DFT results

crystal  symmetry  functional  result
orthorhombic La5Ru2Te2  Cmce  r2SCAN+rVV10  average QTAIM atomic volume of La 24.0 Å³; average QTAIM atomic volume of Ru 28.9 Å³; average QTAIM atomic volume of Te 42.2 Å³
triclinic C4H12F2Ga2N2O8P2  P-1  r2SCAN+rVV10  average QTAIM atomic volume of N 9.8 Å³; average QTAIM atomic volume of H 4.3 Å³; average QTAIM atomic volume of Ga 7.7 Å³; average QTAIM atomic volume of C 7.5 Å³; average QTAIM atomic volume of P 2.7 Å³; average QTAIM atomic volume of O 14.6 Å³